Relaxed structures from a DFT study of these cases:
- an O vacancy with added H near the interface of Al-doped HfO2/SiO2 on Si(001)
- an O vacancy near the interface of Al-doped HfO2/SiO2 on Si(001)

They can include metastable forms and reference structures, such as a clean host or a free molecule. Learned potentials proposed many of the starting structures, and made any amorphous part.

A periodic cell (Al4H5Hf30O129Si122, charge -1), relaxed in r2SCAN:
290
Lattice="10.8885 0 0 0 10.8885 0 1.0586 -0.7859 38.2747" pbc="T T T"
O 2.962 2.793 0.161
Si 9.389 9.187 0.274
Si 1.949 1.54 0.386
Si 9.941 4.231 0.45
Si 1.21 6.49 0.504
Si 7.245 6.907 0.547
Si 6.45 0.756 0.551
Si 4.805 9.921 0.624
Si 4.097 3.841 0.654
Si 0.21 2.587 1.656
Si 0.087 8.113 1.727
Si 8.3 10.754 1.692
Si 5.628 2.564 1.847
Si 8.4 5.345 1.833
Si 2.857 5.416 1.826
Si 5.673 8.108 1.814
Si 2.981 10.828 1.769
Si 9.702 1.25 3.021
Si 1.54 9.446 3.044
Si 1.523 3.958 3.131
Si 7.008 3.967 3.13
Si 4.259 6.762 3.134
Si 4.245 1.273 3.244
Si 9.704 6.744 3.195
Si 7.04 9.41 3.204
Si 0.178 -0.09 4.421
Si 2.872 2.641 4.544
Si 8.377 2.607 4.461
Si 0.182 5.338 4.496
Si 5.624 5.353 4.463
Si 2.881 8.105 4.474
Si 5.637 10.777 4.533
Si 8.352 8.058 4.575
Si 7.005 1.272 5.849
Si 4.267 4.006 5.847
Si 1.548 6.709 5.838
Si 9.737 9.447 5.845
Si 1.506 1.254 5.857
Si 9.701 3.98 5.855
Si 6.961 6.69 5.885
Si 4.243 9.429 5.875
Si 2.876 -0.097 7.229
Si 8.358 -0.096 7.195
Si 5.622 2.631 7.196
Si 11.049 2.618 7.225
Si 8.331 5.326 7.232
Si 2.912 5.36 7.201
Si 5.594 8.056 7.235
Si 11.066 8.061 7.198
Si 9.686 1.25 8.583
Si 4.26 1.275 8.57
Si 1.552 3.991 8.553
Si 6.961 3.97 8.59
Si 4.241 6.694 8.601
Si 9.697 6.715 8.578
Si 1.512 9.409 8.577
Si 6.985 9.442 8.554
Si 5.634 -0.087 9.925
Si 11.026 -0.133 9.936
Si 2.893 2.631 9.934
Si 8.307 2.586 9.935
Si 11.087 5.35 9.914
Si 2.865 8.055 9.937
Si 8.317 8.082 9.934
Si 5.604 5.33 9.953
Si 1.522 1.227 11.248
Si 9.707 3.958 11.208
Si 4.254 9.423 11.237
Si 4.254 3.97 11.33
Si 1.527 6.705 11.333
Si 6.946 6.729 11.292
Si 9.648 9.435 11.343
Si 6.971 1.247 11.359
Si 8.378 5.344 12.532
Si 2.923 -0.105 12.588
Si 11.009 2.559 12.57
Si 5.611 2.616 12.719
Si 2.917 5.351 12.692
Si 5.535 8.078 12.66
Si 11.022 8.069 12.675
Si 8.283 -0.126 12.777
Si 1.502 3.916 13.876
Si 7.008 4.075 13.944
Si 1.56 9.431 13.948
Si 4.238 1.216 14.05
Si 9.651 6.683 13.997
Si 9.675 1.277 14.081
Si 4.239 6.706 14.132
Si 6.851 9.394 14.118
Si 10.862 5.059 15.193
Si 6.156 5.841 15.247
Si 7.83 7.564 15.194
Si 0.51 0.164 15.252
Si 2.654 2.43 15.265
Si 8.549 2.974 15.306
Si 2.962 8.241 15.427
Si 5.201 10.477 15.487
O 9.726 4.023 15.742
O 1.555 1.311 15.771
O 4.083 9.342 15.885
H 3.24 3.095 16.454
O 0.829 5.524 16.484
H 8.173 7.894 16.595
O 10.987 10.244 16.605
O 7.809 2.584 16.703
O 5.993 5.351 16.795
O 2.207 7.697 16.777
O 5.618 0.237 16.909
Si 1.15 6.704 17.535
O 9.736 1.284 17.82
O 10.632 7.424 17.876
Si 10.397 -0.169 18.025
Si 8.338 2.029 18.135
Si 5.536 5.505 18.334
O 4.037 4.918 18.407
Si 5.953 0.094 18.503
O 9.323 9.616 18.485
O 7.254 1.024 18.717
O 5.593 7.037 18.824
O 6.355 9.454 18.808
O 1.741 6.057 18.879
O 8.143 7.45 18.992
Si 9.625 8.089 18.958
O 0.622 -0.103 19.198
O 8.592 3.17 19.247
O 6.492 4.65 19.293
O 4.785 0.624 19.479
Si 6.689 8.032 19.482
Si 2.933 5.186 19.568
O 2.389 3.765 20.147
Si 7.662 4.074 20.216
O 10.325 8.047 20.406
Si 11.16 0.388 20.713
O 3.629 6.092 20.711
O 9.542 0.754 20.782
O 8.654 5.247 20.777
H 1.02 1.623 20.921
O 6.685 8.091 21.095
O 6.828 0.167 21.294
O 6.952 3.279 21.448
Hf 4.857 0.779 21.47
Si 2.111 3.209 21.706
Si 8.324 0.39 21.774
O 0.637 10.189 21.841
O 3.363 2.132 22.117
Si 9.186 5.69 22.231
O 1.981 7.923 22.223
O 3.875 10.198 22.187
Hf 10.911 8.338 22.256
O 10.791 5.698 22.483
Al 7.579 8.473 22.511
O 8.814 9.831 22.504
O 2.662 4.526 22.588
Hf 3.206 6.454 22.588
O 8.91 7.274 22.661
O 8.255 1.365 23.096
O 8.311 4.773 23.262
O 5.516 1.494 23.354
Hf 6.943 2.95 23.43
Al 0.977 4.563 23.514
O 4.35 7.766 23.528
Hf 2.884 9.416 23.649
O 6.977 8.951 24.095
O 0.759 8.819 24.233
O 1.898 5.98 24.339
Hf 3.833 2.162 24.398
O 5.212 3.79 24.381
Hf 8.627 -0.229 24.617
O 2.603 0.431 24.581
O 10.354 0.695 24.646
O 10.505 3.95 24.615
O 2.168 3.352 24.85
Hf 8.793 5.139 25.263
O 6.976 6.205 25.264
Hf 5.597 7.977 25.27
Hf 11.272 2.219 25.403
O 7.648 3.419 25.366
O 3.976 9.357 25.428
O 7.609 0.862 25.788
O 4.361 6.332 25.849
O 10.204 6.384 25.816
Hf 11.062 8.218 26.045
O 9.323 9.352 26.004
Hf 5.723 4.78 26.145
Hf 2.497 5.264 26.105
O 4.335 1.504 26.299
Hf 2.985 -0.097 26.654
O 1.555 1.492 26.871
O 3.937 4.079 26.961
Hf 8.088 2.247 27.139
O 10.085 2.319 27.117
O 1.537 6.845 27.054
O 6.404 8.577 27.066
O 1.491 9.385 27.116
O 0.984 4.341 27.2
O 8.692 4.72 27.36
O 6.309 3.266 27.559
O 6.172 5.914 27.898
O 9.996 7.739 27.893
Hf 10.429 5.729 28.008
Hf 8.673 9.296 27.991
O 3.899 9.094 28.226
O 7.943 0.396 28.295
Hf 4.432 2.475 28.262
O 3.165 0.797 28.538
Hf 0.963 2.658 28.492
Hf 5.654 7.722 28.747
Hf 2.096 8.028 28.659
O 3.65 6.65 29.023
O 10.19 10.066 29.025
O 2.757 3.357 29.196
Hf 7.142 4.737 29.174
O 7.988 2.85 29.431
O 7.66 8.309 29.386
O 5.453 0.973 29.474
O 10.809 4.115 29.497
O 11.688 6.622 29.629
O 5.238 3.939 29.796
O 8.938 5.811 29.776
Hf 3.912 -0.504 29.883
Hf 7.422 1.095 30.056
O 1.898 9.531 30.103
Hf 3.604 5.036 30.187
O 11.718 1.538 30.277
O 6.477 6.354 30.46
O 5.082 8.726 30.499
Hf 10.961 -0.386 30.707
Al 8.107 7.133 30.751
Hf 10.945 5.383 31.036
O 8.927 0.221 31.137
O 1.982 4.869 31.467
O 3.831 -0.018 31.783
O 6.577 0.345 31.825
O 4.058 6.157 31.799
Al 1.226 2.227 31.887
O 7.508 8.28 32.03
O 9.492 6.651 32.05
Hf 5.451 7.644 32.25
O 10.118 9.203 32.223
O 10.885 3.484 32.366
O 11.48 0.689 32.627
O 0.959 7.109 32.551
Si 5.162 0.035 32.652
O 2.752 2.494 32.656
Hf 7.998 10.063 32.733
Si 10.4 7.741 32.896
O 7.287 3.466 33.149
Hf 2.566 6.035 33.231
O 6.291 6.076 33.222
O 5.662 9.504 33.245
O 3.533 8.007 33.368
O 5.119 1.396 33.51
O 4.693 3.943 33.518
O 9.172 1.437 33.611
Si 3.946 2.506 33.715
Si 6.192 4.578 33.739
Si 10.711 0.966 34.03
Si 10.964 3.746 34.027
Si 8.308 2.743 34.209
O 1.068 4.953 34.222
O 10.116 8.017 34.494
O 9.427 3.877 34.572
O 3.485 -0.433 34.674
O 7.622 -0.441 34.678
O 11.419 2.284 34.659
Si 3.22 8.864 34.717
O 10.697 -0.317 34.995
O 3.493 5.854 35
O 1.641 8.641 35.019
O 3.515 2.136 35.256
O 6.581 4.592 35.299
O 7.502 2.079 35.438
Si 11.026 9.03 35.431
Si 7.081 0.548 35.834
Si 3.886 0.654 35.837
O 4.05 8.22 35.949
O 5.474 0.487 36.166
Si 3.902 6.64 36.322
Si 6.351 4.944 36.826
O 5.29 6.146 36.989
O 10.84 8.906 37.029
O 2.908 0.254 37.091
O 7.845 0.241 37.238
H 10.337 2.9 37.512
O 7.742 5.401 37.48
O 2.784 6.515 37.477
H 5.595 8.821 37.482
O 5.83 3.618 37.569
O 1.229 4.557 38.241
O 9.362 7.224 38.254

A periodic cell (Al4H5Hf30O129Si122, net moment 1 μB), relaxed in r2SCAN:
290
Lattice="10.8885 0 0 0 10.8885 0 1.0586 -0.7859 38.2747" pbc="T T T"
O 2.984 2.791 0.132
Si 9.406 9.187 0.288
Si 1.962 1.549 0.398
Si 9.961 4.245 0.457
Si 1.229 6.497 0.519
Si 7.259 6.914 0.546
Si 6.466 0.761 0.563
Si 4.819 9.93 0.633
Si 4.109 3.842 0.653
Si 0.232 2.606 1.664
Si 0.111 8.128 1.735
Si 8.326 10.771 1.692
Si 5.649 2.579 1.846
Si 2.881 5.425 1.829
Si 8.419 5.36 1.834
Si 5.694 8.119 1.816
Si 3.001 10.845 1.778
Si 9.725 1.269 3.025
Si 1.546 3.977 3.137
Si 7.029 3.987 3.13
Si 4.281 6.777 3.135
Si 1.561 9.468 3.05
Si 4.269 1.295 3.247
Si 9.723 6.762 3.196
Si 7.064 9.428 3.202
Si 0.206 -0.062 4.427
Si 5.668 -0.085 4.53
Si 8.404 2.635 4.459
Si 2.904 2.67 4.546
Si 0.21 5.367 4.496
Si 5.653 5.379 4.465
Si 2.91 8.131 4.473
Si 8.381 8.086 4.575
Si 7.033 1.302 5.845
Si 4.298 4.037 5.849
Si 1.576 6.741 5.835
Si 9.764 9.477 5.847
Si 1.538 1.287 5.858
Si 9.729 4.011 5.852
Si 6.992 6.722 5.883
Si 4.274 9.461 5.87
Si 2.916 -0.058 7.225
Si 8.391 -0.056 7.192
Si 5.658 2.667 7.195
Si 11.085 2.66 7.221
Si 2.946 5.401 7.195
Si 8.369 5.366 7.229
Si 0.215 8.099 7.197
Si 5.631 8.097 7.23
Si 1.588 4.038 8.548
Si 4.298 1.315 8.573
Si 9.725 1.292 8.573
Si 6.999 4.012 8.582
Si 4.274 6.74 8.59
Si 9.738 6.755 8.578
Si 1.55 9.455 8.571
Si 7.018 9.488 8.551
Si 11.071 -0.079 9.928
Si 5.675 -0.04 9.933
Si 8.355 2.636 9.922
Si 2.93 2.681 9.926
Si 5.641 5.381 9.935
Si 11.137 5.401 9.918
Si 2.911 8.111 9.927
Si 8.364 8.139 9.923
Si 1.561 1.285 11.245
Si 9.76 3.998 11.202
Si 4.284 9.477 11.247
Si 7.028 1.302 11.35
Si 4.291 4.027 11.312
Si 1.578 6.773 11.33
Si 6.985 6.787 11.26
Si 9.697 9.493 11.334
Si 8.425 5.408 12.485
Si 2.954 -0.035 12.597
Si 11.056 2.606 12.587
Si 5.59 8.13 12.645
Si 5.661 2.679 12.686
Si 2.969 5.418 12.68
Si 11.08 8.147 12.674
Si 8.353 -0.058 12.773
Si 1.547 3.995 13.865
Si 7.064 4.142 13.89
Si 9.69 6.746 13.948
Si 4.298 1.295 14.028
Si 1.586 9.525 13.984
Si 9.737 1.321 14.125
Si 4.31 6.755 14.124
Si 6.912 9.465 14.084
Si 2.743 2.543 15.24
Si 10.874 5.127 15.157
Si 6.259 5.909 15.209
Si 7.898 7.647 15.159
Si 8.576 3.042 15.271
Si 0.592 0.266 15.363
Si 3.047 8.324 15.368
Si 5.274 10.552 15.448
O 9.752 4.087 15.736
O 1.647 1.44 15.778
O 4.162 9.416 15.852
H 3.35 3.219 16.413
O 0.809 5.661 16.446
O 7.765 2.673 16.642
H 8.249 7.957 16.564
O 2.285 7.798 16.722
O 6.238 5.416 16.78
O 11.171 10.479 16.824
O 5.7 0.287 16.883
Si 1.167 6.869 17.434
O 9.652 1.428 17.832
O 10.707 7.674 17.789
Si 8.257 2.181 18.101
O 4.055 5.369 18.126
Si 10.515 0.128 18.193
Si 5.633 5.672 18.242
Si 5.996 0.148 18.476
O 7.145 1.249 18.765
O 1.698 6.239 18.82
O 5.779 7.184 18.755
O 6.614 9.582 18.774
O 9.577 9.832 18.757
O 8.326 7.596 19
Si 9.796 8.245 18.986
O 8.517 3.365 19.171
O 6.299 4.702 19.345
Si 2.985 5.427 19.324
O 0.654 0.527 19.396
Si 6.861 8.151 19.45
O 4.757 0.447 19.459
O 2.647 3.88 19.74
Si 7.545 4.146 20.196
O 10.5 8.029 20.424
O 3.575 6.144 20.657
O 8.48 5.344 20.8
Si 11.073 0.765 20.934
O 9.426 0.948 20.922
O 6.76 8.151 21.063
Si 3.155 3.483 21.239
O 6.764 0.158 21.343
Hf 4.768 0.608 21.443
O 6.932 3.254 21.418
H 0.71 2.009 21.495
O 3.217 1.919 21.556
Si 8.232 0.428 21.851
O 11.464 10.382 21.865
Si 9.107 5.661 22.244
Hf 10.868 8.555 22.25
O 3.863 10.017 22.244
O 2.179 4.342 22.257
O 1.894 7.9 22.264
O 10.662 5.383 22.503
Hf 3.025 6.352 22.529
Al 7.602 8.445 22.514
O 8.795 9.846 22.517
O 8.974 7.278 22.668
O 8.068 1.32 23.225
O 8.164 4.79 23.275
O 5.244 1.548 23.359
Hf 6.776 2.957 23.377
Al 0.885 4.424 23.558
O 4.225 7.532 23.569
Hf 2.886 9.303 23.733
O 6.943 8.874 24.098
O 5.129 3.822 24.347
O 1.903 5.761 24.296
O 0.764 8.784 24.281
O 10.271 0.581 24.647
O 1.988 3.134 24.599
O 10.394 3.757 24.587
Hf 8.506 -0.299 24.675
O 2.697 0.32 24.673
Hf 3.825 2.135 24.774
Hf 8.75 5.021 25.245
O 6.924 6.117 25.303
Hf 5.575 7.838 25.277
Hf 11.196 2.072 25.444
O 7.519 3.35 25.369
O 3.963 9.18 25.491
O 10.187 6.268 25.767
O 7.552 0.786 25.89
O 4.307 6.215 25.983
O 9.267 9.274 26.027
Hf 2.476 5.196 26.111
Hf 10.991 8.127 26.053
Hf 5.704 4.673 26.159
O 4.449 1.233 26.478
O 3.839 3.706 26.621
Hf 2.984 -0.269 26.742
O 1.624 1.441 26.832
O 1.508 6.752 27.043
O 0.952 4.224 27.129
O 6.343 8.457 27.062
Hf 8.059 2.194 27.192
O 10.074 2.175 27.182
O 1.425 9.284 27.151
O 8.672 4.587 27.346
O 6.245 3.19 27.595
O 6.117 5.801 27.925
O 9.929 7.613 27.867
Hf 10.401 5.611 28
Hf 8.651 9.213 28.028
O 3.838 9.039 28.24
O 7.921 0.31 28.346
Hf 4.419 2.336 28.338
Hf 0.985 2.559 28.495
O 3.063 0.727 28.631
Hf 2.038 7.934 28.686
Hf 5.615 7.63 28.759
O 3.608 6.56 29.032
O 2.769 3.358 29.113
O 10.174 9.936 29.06
Hf 7.095 4.653 29.216
O 7.959 2.769 29.432
O 7.618 8.207 29.387
O 5.406 0.882 29.503
O 10.832 4.046 29.471
O 11.632 6.557 29.614
O 5.213 3.827 29.843
O 8.904 5.707 29.786
Hf 3.85 -0.6 29.945
Hf 7.396 1.019 30.093
O 1.864 9.431 30.143
Hf 3.603 4.974 30.242
O 11.705 1.478 30.285
O 6.44 6.263 30.467
O 5.042 8.641 30.503
Hf 10.929 -0.455 30.744
Al 8.072 7.046 30.771
Hf 10.919 5.313 31.046
O 8.91 0.159 31.148
O 1.963 4.817 31.455
O 3.806 -0.097 31.83
O 6.552 0.272 31.845
O 4.035 6.116 31.826
Al 1.206 2.167 31.903
O 7.476 8.221 32.028
O 9.461 6.585 32.051
O 10.09 9.136 32.232
Hf 5.421 7.603 32.288
O 10.869 3.438 32.359
O 0.923 7.037 32.533
O 11.454 0.632 32.63
O 2.747 2.451 32.635
Si 5.142 -0.014 32.695
Hf 7.972 9.997 32.765
Si 10.372 7.674 32.906
O 7.268 3.434 33.135
O 6.274 6.04 33.226
Hf 2.545 6.001 33.258
O 5.656 9.454 33.28
O 3.508 7.985 33.36
O 5.111 1.375 33.497
O 4.673 3.916 33.521
O 9.149 1.402 33.598
Si 3.93 2.474 33.715
Si 6.178 4.541 33.749
Si 10.677 0.918 34.033
Si 10.945 3.699 34.029
Si 8.284 2.709 34.202
O 1.058 4.899 34.217
O 10.1 7.955 34.501
O 11.403 2.234 34.645
O 9.409 3.839 34.559
O 7.609 -0.48 34.688
O 3.467 -0.448 34.669
Si 3.199 8.848 34.714
O 10.651 -0.372 34.98
O 3.478 5.847 35.005
O 1.618 8.611 34.984
O 3.496 2.108 35.248
O 6.594 4.561 35.296
O 7.477 2.045 35.422
Si 11.007 8.984 35.434
Si 7.068 0.518 35.847
Si 3.869 0.631 35.851
O 4.041 8.212 35.934
O 5.459 0.458 36.153
Si 3.908 6.636 36.328
Si 6.371 4.942 36.825
O 5.312 6.149 36.953
O 10.856 8.885 37.027
O 2.896 0.241 37.102
O 7.844 0.231 37.238
H 10.361 2.911 37.516
O 7.76 5.413 37.468
O 2.801 6.518 37.484
H 5.607 8.834 37.489
O 5.844 3.623 37.567
O 1.247 4.572 38.242
O 9.376 7.232 38.253

A periodic cell (Al4H5Hf30O129Si122, net moment 1 μB), relaxed in r2SCAN:
290
Lattice="10.8885 0 0 0 10.8885 0 1.0586 -0.7859 38.2747" pbc="T T T"
O 3 2.795 0.137
Si 9.414 9.194 0.288
Si 1.975 1.556 0.406
Si 9.979 4.248 0.466
Si 1.242 6.504 0.528
Si 7.268 6.917 0.544
Si 6.473 0.766 0.563
Si 4.83 9.932 0.639
Si 4.122 3.848 0.66
Si 0.251 2.613 1.677
Si 0.124 8.137 1.74
Si 8.338 10.779 1.693
Si 3.015 -0.037 1.786
Si 2.898 5.431 1.837
Si 8.432 5.365 1.836
Si 5.711 8.123 1.823
Si 5.664 2.585 1.852
Si 9.743 1.271 3.033
Si 1.567 3.984 3.149
Si 7.049 3.99 3.138
Si 4.301 6.781 3.145
Si 1.579 9.472 3.058
Si 9.74 6.767 3.201
Si 7.083 9.434 3.207
Si 4.288 1.299 3.256
Si 0.227 -0.057 4.438
Si 5.69 -0.079 4.539
Si 8.426 2.639 4.469
Si 0.231 5.375 4.505
Si 5.676 5.384 4.475
Si 2.932 8.137 4.481
Si 2.927 2.675 4.558
Si 8.403 8.094 4.582
Si 1.602 6.747 5.846
Si 1.562 1.291 5.869
Si 7.059 1.306 5.856
Si 4.325 4.042 5.86
Si 9.755 4.015 5.863
Si 7.017 6.726 5.893
Si 4.299 9.464 5.88
Si 9.788 9.48 5.859
Si 2.944 -0.053 7.237
Si 8.419 -0.051 7.206
Si 0.226 2.665 7.235
Si 5.688 2.672 7.207
Si 2.977 5.407 7.208
Si 8.398 5.372 7.241
Si 0.242 8.104 7.21
Si 5.66 8.102 7.242
Si 4.329 1.319 8.583
Si 9.755 1.296 8.588
Si 1.621 4.045 8.56
Si 7.033 4.016 8.595
Si 4.311 6.743 8.607
Si 9.77 6.758 8.592
Si 1.58 9.458 8.584
Si 7.048 9.49 8.565
Si 11.104 -0.074 9.944
Si 5.709 -0.033 9.946
Si 8.392 2.644 9.94
Si 2.966 2.689 9.937
Si 0.282 5.404 9.935
Si 2.942 8.112 9.94
Si 8.4 8.143 9.938
Si 5.685 5.385 9.955
Si 9.802 4 11.228
Si 1.593 1.298 11.257
Si 4.333 4.028 11.327
Si 1.613 6.774 11.348
Si 7.038 6.785 11.286
Si 4.315 9.483 11.253
Si 7.066 1.308 11.364
Si 9.733 9.495 11.352
Si 8.49 5.415 12.528
Si 2.985 -0.024 12.6
Si 11.098 2.609 12.62
Si 5.629 8.137 12.642
Si 5.704 2.685 12.707
Si 3.006 5.411 12.693
Si 11.117 8.149 12.696
Si 8.396 -0.046 12.788
Si 1.6 3.988 13.902
Si 7.12 4.138 13.918
Si 4.331 1.292 14.033
Si 9.768 6.743 14.01
Si 1.615 9.546 13.989
Si 4.347 6.761 14.114
Si 6.955 9.466 14.078
Si 9.782 1.321 14.163
Si 10.966 5.12 15.24
Si 6.301 5.928 15.191
Si 7.945 7.66 15.163
Si 2.782 2.518 15.274
Si 8.639 3.05 15.315
Si 3.078 8.334 15.343
Si 0.621 0.249 15.423
Si 5.312 10.544 15.432
O 1.684 1.422 15.828
O 9.819 4.089 15.784
O 4.202 9.408 15.844
H 3.402 3.192 16.441
O 0.929 5.585 16.552
H 8.255 7.986 16.575
O 7.848 2.673 16.692
O 2.275 7.823 16.673
O 6.272 5.451 16.762
O 5.735 0.284 16.863
O 11.193 10.45 16.88
Si 1.244 6.87 17.471
O 10.711 7.567 17.789
O 9.628 1.304 17.938
O 4.122 5.268 18.149
Si 8.276 2.142 18.157
Si 5.673 5.696 18.224
Si 10.537 0.03 18.28
Si 5.979 0.149 18.464
O 5.729 7.226 18.717
O 7.076 1.296 18.777
O 6.659 9.609 18.771
O 1.902 6.434 18.879
O 9.653 9.699 18.861
O 8.283 7.541 18.991
Si 9.798 8.094 19.01
O 8.563 3.307 19.243
O 6.426 4.785 19.309
Si 3.061 5.414 19.347
O 4.695 0.399 19.401
Si 6.837 8.16 19.43
O 0.669 0.413 19.498
O 2.429 3.947 19.602
Si 7.592 4.162 20.204
O 10.485 7.698 20.414
O 3.774 5.914 20.721
O 8.578 5.312 20.819
H 0.731 2.717 20.947
O 9.43 0.902 20.976
Si 2.118 3.217 21.003
O 6.704 8.171 21.043
Si 11.05 0.488 21.063
O 6.66 0.344 21.297
Hf 4.648 0.702 21.367
O 3.199 2.102 21.385
O 6.865 3.353 21.421
Si 8.135 0.493 21.845
O 11.287 9.963 21.828
O 2.066 4.367 22.198
O 2.044 7.676 22.231
Hf 10.971 8.085 22.248
O 3.774 10.089 22.213
Si 9.064 5.703 22.287
Al 7.514 8.485 22.511
O 8.571 9.927 22.535
O 10.655 5.626 22.638
Hf 3.214 6.184 22.572
O 8.872 7.31 22.676
O 8.013 1.402 23.22
O 5.141 1.619 23.314
O 8.15 4.798 23.288
Hf 6.712 2.999 23.363
Al 0.875 4.46 23.595
O 4.315 7.516 23.579
Hf 2.919 9.226 23.705
O 6.896 8.869 24.128
O 5.052 3.912 24.299
O 2.009 5.678 24.333
O 0.855 8.627 24.264
O 1.915 3.028 24.468
Hf 8.484 -0.289 24.624
O 10.263 0.556 24.587
O 10.365 3.774 24.56
O 2.695 0.274 24.66
Hf 3.758 2.136 24.745
Hf 8.735 5.035 25.267
O 6.92 6.127 25.323
Hf 5.59 7.852 25.318
Hf 11.162 2.056 25.39
O 7.443 3.383 25.362
O 3.963 9.165 25.494
O 10.186 6.285 25.732
O 7.533 0.802 25.857
O 4.313 6.254 26.041
Hf 10.961 8.159 26.049
O 9.247 9.293 25.993
Hf 5.692 4.668 26.151
Hf 2.499 5.27 26.195
O 4.418 1.247 26.458
O 3.81 3.716 26.598
Hf 2.968 -0.271 26.709
O 1.602 1.459 26.785
O 10.045 2.181 27.145
O 0.942 4.244 27.11
O 1.452 6.785 27.072
O 6.391 8.488 27.108
Hf 8.028 2.183 27.174
O 1.401 9.301 27.153
O 8.665 4.593 27.337
O 6.219 3.192 27.592
O 9.847 7.604 27.833
O 6.106 5.8 27.925
Hf 10.388 5.628 27.996
Hf 8.572 9.197 27.993
O 3.826 9.031 28.24
O 7.883 0.315 28.326
Hf 4.388 2.332 28.319
Hf 0.955 2.567 28.458
O 3.031 0.728 28.606
Hf 2.017 7.958 28.701
Hf 5.604 7.626 28.779
O 3.568 6.545 29.021
O 10.116 9.915 29.043
O 2.745 3.363 29.092
Hf 7.069 4.647 29.221
O 7.939 2.768 29.423
O 7.594 8.213 29.413
O 5.374 0.884 29.49
O 10.82 4.062 29.451
O 11.583 6.588 29.614
O 5.191 3.822 29.843
O 8.874 5.7 29.797
Hf 3.829 -0.588 29.93
Hf 7.368 1.02 30.079
O 1.837 9.451 30.134
Hf 3.581 4.968 30.244
O 11.668 1.486 30.254
O 6.409 6.267 30.466
O 5.008 8.639 30.507
Hf 10.881 -0.449 30.711
Al 8.048 7.045 30.782
Hf 10.889 5.32 31.038
O 8.878 0.169 31.136
O 1.934 4.828 31.441
O 3.78 -0.093 31.817
O 6.523 0.272 31.831
O 4.009 6.118 31.824
Al 1.18 2.168 31.877
O 7.448 8.218 32.04
O 9.438 6.59 32.054
O 10.057 9.144 32.22
O 10.845 3.441 32.34
Hf 5.394 7.606 32.295
O 0.902 7.05 32.526
O 11.429 0.635 32.605
O 2.72 2.458 32.619
Si 5.115 -0.01 32.684
Hf 7.945 10.001 32.759
Si 10.35 7.686 32.901
O 7.243 3.431 33.128
O 6.248 6.038 33.225
Hf 2.519 6.01 33.255
O 5.629 9.463 33.278
O 3.488 7.991 33.358
O 5.083 1.38 33.484
O 4.649 3.918 33.521
O 9.128 1.399 33.586
Si 3.901 2.477 33.705
Si 6.157 4.539 33.748
Si 10.661 0.918 34.013
Si 10.924 3.699 34.011
Si 8.265 2.707 34.191
O 1.034 4.901 34.202
O 9.39 3.838 34.544
O 10.084 7.966 34.495
O 11.385 2.235 34.624
O 7.593 -0.481 34.684
O 3.443 -0.444 34.671
Si 3.184 8.851 34.715
O 10.646 -0.367 34.967
O 3.454 5.856 35.003
O 1.605 8.605 34.987
O 3.472 2.11 35.239
O 6.586 4.558 35.292
O 7.463 2.044 35.414
Si 10.995 8.99 35.43
Si 7.054 0.519 35.843
Si 3.853 0.637 35.848
O 4.036 8.218 35.929
O 5.445 0.463 36.143
Si 3.902 6.64 36.323
Si 6.374 4.949 36.821
O 5.309 6.152 36.938
O 10.846 8.898 37.024
O 2.893 0.252 37.11
O 7.832 0.234 37.233
H 10.384 2.91 37.525
O 7.762 5.43 37.461
O 2.807 6.526 37.49
H 5.614 8.834 37.496
O 5.857 3.633 37.575
O 1.265 4.575 38.252
O 9.391 7.232 38.258
